First-principles data

monoclinic GaBAs2 in Cm
functional: r²SCAN
⟨d⟩ from the Ga site to its 4 NNs: 2.386 Å